* clean Cu(111) surface, C atom (bonded to 3 H and N; one of 2 alike) of intact adsorbed (3-dimethylaminopropyl)dimethylindium, at a coverage of 1.14/nm²: r2SCAN ΔSCF on r2SCAN+rVV10 geometries (remark: its lab check passed, but had no case like this; partly dissociated, with a bond stretched by over 18%; at best metastable, as a reacted form is lower) binding energy of the C 1s photoemission line (zero at the Fermi level, calibrated using one measured line) 285.28 eV
* TaCl5 + CH3SH → Ta(CH3S)Cl4 + HCl (gas-phase protonolysis): r2SCAN-D4//ωB97X-D3(BJ) (remark: the same calculation in ωB97M-V missed its lab check on activation energies; the saddle lies below the separated products) activation enthalpy at 298 K relative to the separated reactants on the singlet surface 6.7 kJ mol⁻¹
* amorphous In-Ga-Zn-O (In:Ga:Zn = 2:3:1), O atom (bonded to 3 Ga; 2.48 Å from the defect) at an O vacancy holding two H (charge 0; as two H on metals; the missing O was bonded to 1 In and 2 Ga; nearest metals In at 1.9 Å, Ga at 2.0 Å, Ga at 2.5 Å, Ga at 3.2 Å and Ga at 3.6 Å): r²SCAN (remark: not checked against measurements; a learned potential made the glass; includes a lasting rearrangement of the glass; with the core hole its sign may differ) initial-state contribution to the O 1s binding energy shift from the average over O atoms in the defect-free film 0.16 eV, defect-induced initial-state shift in the O 1s binding energy of the same atom -0.30 eV
* the reaction AlI3* + CuCl* → AlClI3* + Cu* on Al/Cu-terminated θ-CuAl2(101): harmonic transition-state theory on r2SCAN+rVV10//rev-vdW-DF2 (remark: the same calculation in rev-vdW-DF2 missed its lab check on barriers; the path's real top is probably higher; only an estimate, as no saddle converged; further bonds break past the saddle) lg(kf/s⁻¹) at 200 °C, site-normalised, unit coverages 4.9, lg(kf/s⁻¹) at 300 °C, site-normalised, unit coverages 6.3, lg(kf/s⁻¹) at 400 °C, site-normalised, unit coverages 7.4, base-10 logarithm of the per-site reverse rate constant in s⁻¹ at 300 °C and unit coverages 13.1
* Si-O bond rupture in Si(OH)3-OH induced by OH⁻ in aqueous solution, 1 further explicit water, etchant at 1 mol/L, associative path: ωB97M-V/SMD//B3LYP-D4 (remark: this method missed its lab check; with so few waters the separated reactants lie too high, so the etchant seems too reactive) electronic energy ΔE of the prereaction complex referenced to the free reactants -83.4 kJ mol⁻¹, ΔE_elec of TS1 (Si–O formation, H transfer) vs. separated reactants -37.6 kJ mol⁻¹, electronic energy of the intermediate adduct with respect to the isolated reactants -76.3 kJ mol⁻¹, E_elec(TS2, Si–O breaking and H transfer) − E_elec(separated reactants) -37.8 kJ mol⁻¹, relative electronic energy of the product complex (separated reactants set to zero) -83.3 kJ mol⁻¹
* germanium substituting for aluminum near the interface of amorphous Al2O3 on amorphous InGa3Zn2O8, 0.1 Å into the amorphous InGa3Zn2O8 from interface 1, at a site bonded to 5 O, Fermi level at the VBM of amorphous InGa3Zn2O8, against Ge and fcc Al: HISS (remark: one site in one model; a hybrid's energy for a metal is a doubtful reference; not checked against measurements) ΔEf, charge state +1 0.59 eV
* Si (Fd-3m), Cu on Si's site at the 30° Shockley partial, Burgers vector 1/6⟨112⟩, line along ⟨110⟩, glide plane (111), core structure: glide set, with its core atoms paired along the line, one defect per 15.4 Å of line: r²SCAN (remark: not checked against measurements) Fermi level above the bulk VBM at which the defect at the core changes between charge states 0 and -1 0.20 eV, ε(+1/0) − E_VBM in the bulk 0.09 eV, ε(0/-1) − E_VBM in the bulk 0.30 eV, ε(-1/-2) − E_VBM in the bulk 0.74 eV
* the aqueous oxidation of the Si-Si bond of SiHF2-SiH3 (a cluster model of silicon) by ClO⁻, 3 further explicit waters, etchant at 1 mol/L, an alternative to the lowest path found, multistep oxidation: LC-ωPBE-D3(BJ)/SMD//B3LYP-D4 (remark: this method missed its lab check; rough, as a constrained structure stands in for a saddle; only the oxidant's O transfer was searched, and its Cl transfer may be much faster) Gibbs energy of activation at 25 °C taken as the largest increase from the reactants or any preceding minimum 52.4 kJ mol⁻¹
* GaN (gallium nitride), pair made of substitutional Fe on the Ga site and substitutional P on the N site, charge 0, spin 5/2, about C3v symmetry, nucleus: P with 3 Ga at 2.22 Å and 1 Fe at 2.25 Å, part of the defect, 2.25 Å from the atom with the most spin: HSE local spin population from Voronoi analysis 0.183 electrons, PAW-sphere s spin population of the atom 0.016 electrons, atomic p spin population ρp (PAW sphere) 0.094 electrons, d contribution to the site's PAW-sphere spin magnetisation 0.006 electrons
* zinc-blende GeSi (F-43m), Ag on Ge's site, ordered model, charge -1, no free-carrier scattering: r2SCAN + T-matrix and Boltzmann transport (remark: this method missed its lab check on dopants that give free carriers; rough, as its electronic state depends on the k-points; the real, disordered material conducts heat much less well; sensitive to a small gap between the defect's levels) critical defect density nc for a 10% loss of lattice thermal conductivity (LTC) at 300 K 5.9e+17 cm⁻³, critical defect density nc for a 50% loss of lattice thermal conductivity (LTC) at 300 K 1.5e+19 cm⁻³
* O vacancy near the interface of HfO2 on SiO2 on Si(001), located 0.9 Å into the amorphous HfO2 film from interface 3, the second SiO2/HfO2 interface, bonded to 2 Hf atoms and 1 Si atoms: HSE (remark: one site in one model; includes a wider rearrangement of the stack; its rebonding leaves an atom further out short of a bond; not converged with the cell's size; a lower structure may be missing; this method missed its lab check; includes rebonding) ΔQ (+2/0) 23.5 amu^½ Å
* self-supporting (101)-cut sheet of tetragonal anatase (I41/amd) TiO2 made up of 6 layers of cations, p(2×1), clean surfaces, 1 Ce on Ti sites per 39 Å², dopants one cation layer below the surface: r2SCAN+rVV10 (remark: not checked against measurements; the k-mesh can miss a band edge) ionization energy of the surface near the dopants 7.69 eV, VBM depth below the far-side vacuum level 7.70 eV, EA (surface nearest the dopants) 5.04 eV, electron affinity (EA) at the face farther from the dopants 5.05 eV, calculated band gap Eg (counting any surface states) 2.6 eV
* 4H-silicon carbide, pair made of a C-on-Si antisite and substitutional Cl on the C site, hk configuration, C(h) and Si(k) sites, total magnetic moment 0 μ_B for q = +1 and 1 μ_B for q = 0: HISS (remark: such barriers missed their lab check, and real ones can be far lower) classical electron capture barrier at charge +1 from the configuration coordinate diagram 0.00 eV, Marcus activation energy for electron capture by the defect in charge state +1 0.00 eV, Marcus activation energy for hole capture by the defect in charge state 0 1.72 eV
* amorphous Y2Si2O7, reaction Si-O + HF → Si-F + H-O of one molecule with one Si-O bond, mean over 2 typical bonds: PBE0-D3(BJ) on r2SCAN+rVV10 geometries (remark: barely checked against measurements; a learned potential made the glass; probably about 0.2 eV too low, to judge by coupled cluster on molecules; the search is unsure in glasses with a metal; many such bonds gave no path; at some sites a higher saddle may lie on the way; at some sites the H passes by way of another atom) reaction barrier measured from the free molecule and the empty glass 1.41 eV
* 2H-MoSe2 (space group P63/mmc) with Te replacing 2.08% of the Se atoms (6.7×10²⁰ cm⁻³), bulk layered host at its undoped r2SCAN+rVV10 lattice constants, regularly spaced neutral dopants, without spin-orbit effects: r2SCAN on r2SCAN+rVV10 geometries (remark: not checked against measurements) Ec(0.25 of K→H) − E_CBM in the undoped host 0.179 eV, change in the conduction valley energy at 0.25 of the K→H path relative to the band edge due to doping 0.028 eV, depth of the K hole valley below the top of the valence band in the undoped host 0.323 eV, change in the K-point valence valley depth below the VBM due to doping -0.009 eV
* the reaction MoCp(CO)2(NO)* + O* → Mo(cyclo[CCHCHCHCH])(CO)2(NO)* + OH* on Mo(110) precovered with 11.4 O per nm², 1.75 nm² cell: RPBE//rev-vdW-DF2 (remark: the layer has a lower arrangement that the search missed; the layer rearranges into a higher form than its reference, and a lower one may exist; the clean surface's cell may differ in width) change in apparent activation energy relative to the clean surface, both measured from the gas phase 3.86 eV
* gaseous AuMe(CO), name: carbonyl(methyl)gold: binary-encounter-Bethe (BEB) theory on G0W0 levels//ωB97X-D3(BJ) (remark: not checked against measurements) peak electron-impact total ionization cross section (TICS) 12.8 Å², electron energy at the peak of the ionisation cross section 79 eV
* gas-phase reaction TiI(OMe)3 → Ti(OMe)3 + I: ωB97M-V//PBE0-D3(BJ) (remark: unsure, as CCSD(T) disagrees) Gibbs free energy of reaction at 700 K and 1 bar 144 kJ mol⁻¹
* quartz (silica) (P3_221, trigonal), pair made of substitutional As on the Si site and substitutional C on the O site, N↑ − N↓ equivalent to 1 μB at q = +2 and 0 μB at q = +1: HSE (remark: it has rearranged away from the named sites; the same atoms are lower as another defect; such values missed their lab check) Franck–Condon energy EFC in final charge state +2, from the ground-state geometry of initial charge state +1 1.18 eV, Huang–Rhys factor S for relaxation in charge state +2 from the geometry of charge state +1 32, effective harmonic phonon energy of the q = +2 potential energy curve in the +2/+1 configuration coordinate diagram 30 meV, Franck–Condon energy EFC in final charge state +1, from the ground-state geometry of initial charge state +2 1.50 eV, Huang–Rhys factor S for relaxation in charge state +1 from the geometry of charge state +2 33, effective harmonic phonon energy of the q = +1 potential energy curve in the +2/+1 configuration coordinate diagram 38 meV
* the aqueous cleavage of the Ta-O bond of TaO(OH)2-OTaO(OH)2 (a cluster model of Ta2O5) by H3PO4, 4 further explicit waters, etchant at 1 mol/L, a path on which the metal first binds the new group: ωB97M-V/SMD//B3LYP-D4 (remark: this method missed its lab check; the change with temperature is unreliable; the metal has fewer neighbors than in many solids, so may react far more easily than its film; the metal may hold too few waters; ωB97M-V's barriers on metals are below measured ones; forms with a further bridge, which can be much lower, were left out) Gibbs energy of activation at 80 °C taken as the largest increase from the reactants or any preceding minimum 64.2 kJ mol⁻¹, log10 k (Eyring, per bond, k in s⁻¹, 80 °C, 1 M etchant) 3.4, Gibbs energy of activation at 160 °C taken as the largest increase from the reactants or any preceding minimum 66.0 kJ mol⁻¹, log10 k (Eyring, per bond, k in s⁻¹, 160 °C, 1 M etchant) 5.0
* interstitial H in amorphous In-W-O with an In/W atomic ratio of 14/1: HSE06 (relaxed in HSE06) (remark: a learned potential made the glass; not checked against measurements; the RPA puts such levels lower in energy; single trapped electrons weren't searched, and may be lower in hybrids) between-sample standard deviation of the +1/-1 thermodynamic transition level, with each charge state at its energetically most favorable site and the -1 state restricted to the hydride 0.17 eV
* gas-phase reaction [Mg(OMe)2]2 → 2 Mg(OMe)2: a collision-limit estimate on r2SCAN-D4//PBE0-D3(BJ) (remark: not checked against measurements) upper-bound log10 k(p→∞) at 200 °C, with k in s⁻¹ -13.6, upper-bound log10 k(p→∞) at 300 °C, with k in s⁻¹ -8.3, upper-bound log10 k(p→∞) at 400 °C, with k in s⁻¹ -4.5
* zinc-blende SiC (3C, F-43m) containing 7.6×10²⁰ Be atoms/cm³ in place of 1.56% of the Si atoms, ordered neutral dopants, r2SCAN lattice parameters of the pristine host, site symmetry 3m, spin-orbit coupling neglected: r²SCAN (remark: the same calculation in HSE06 missed its lab check; another form is close in energy, and other methods may prefer it) calculated change in Eg on adding as many holes to the undoped host in jellium 0.019 eV, optical mass of the pristine host at the same hole density with compensating jellium 0.690 mₑ, bare plasma frequency ωp of the pristine host at equal hole density in a uniform neutralising background 1.23 eV
* amorphous GaZnO_x (Ga/Zn = 1/1), O atom (bonded to 2 Ga and 1 Zn at 1.83 to 1.96 Å), defect-free, melt-quenched sample 3: r2SCAN with semicore states (remark: such values missed their lab check; a learned potential made the glass) oxygen-17 quadrupolar coupling C_Q 5.39 MHz
* clean Rh(111) surface, band of the antisymmetric N-H stretch of NH2 bonded to two Rh (2 modes per cell) at the reacting site after the step N2H4 → NH2* + NH2* (N2H4 dissociates at its N-N bond), computational cell 1.0 nm² in area: GGA-PBEsol (remark: not checked against measurements; the product may have lower forms) IR band intensity per simulation cell (electric field along the surface normal) 0.0 km/mol
* SiH2I* on (CH3)3CN-precovered Si-terminated t-MoSi2(112) (2.4 (CH3)3CN per nm²), slab area 1.65 × 10⁻¹⁴ cm² per cell: rev-vdW-DF2 shortest silicon-silicon bond from adsorbate to surface 2.38 Å, Si–H bond distance in the adsorbate 1.50 Å, Si–I bond distance in the adsorbate 2.52 Å
* eighth transition state in the aqueous cleavage of the Si-N bond of SiF2-NH in the ring SiF2NH(SiH2NH)3 (a cluster model of silicon nitride) by water (helped by H3PO4), 3 further explicit waters, etchant at 1 mol/L, associative path; at this point: H transfer: B3LYP-D4/C-PCM r(Si–N_leaving) 1.849 Å, abs(ν_imag) 967 cm^-1
* amorphous In-Ga-Zn-O (In:Ga:Zn = 1:4:1), In atom (bonded to 5 O at 2.10 to 2.12 Å), defect-free, melt-quenched sample 6: r2SCAN with semicore states (remark: such values missed their lab check, which had only other elements; a learned potential made the glass) ¹¹⁵In quadrupolar coupling constant C_Q 155 MHz
* atomic I adsorbed on Si-terminated MnP-type RhSi(011) (axes b < a < c) precovered with 4.4 CH2CHCH2 per nm², slab area 1.58 × 10⁻¹⁴ cm² per cell: RPBE//rev-vdW-DF2 (remark: the same calculation in rev-vdW-DF2 missed its lab check on clean surfaces) ΔE_ads (negative for stable adsorption) -0.95 eV, change in adsorbate binding energy from the clean surface (positive = weakened, negative = strengthened) 0.96 eV
* a single Ni adatom at an A step (with a square microfacet) of Pd(111): GGA-PBEsol ΔE(terrace → step foot) -0.926 eV
* amorphous GaZnO_x (Ga/Zn = 1/2), O atom (bonded to 1 Ga and 3 Zn; to 1 Ga and 2 Zn without the defect; 3.00 Å from the defect) at interstitial H (charge -1; as H on metal; nearest metals Ga at 1.5 Å, Ga at 2.6 Å, Zn at 2.9 Å, Zn at 3.0 Å and Ga at 3.1 Å): HSE06 on r2SCAN geometries (remark: such values missed their lab check; a learned potential made the glass; usually not the lowest form at this charge; includes a lasting rearrangement of the glass) oxygen-17 quadrupolar coupling C_Q -3.13 MHz
* As vacancy near the pseudomorphic In0.5Al0.5As/In0.5Ga0.5As(001) interface, 8.1 angstroms inside the In0.5Al0.5As from interface 2, at a site with 2 Al and 2 In bonds: HSE (remark: one site in one model; shallow levels aren't counted) thermodynamically stable charge state for all Fermi levels in the In0.5Ga0.5As gap 1 e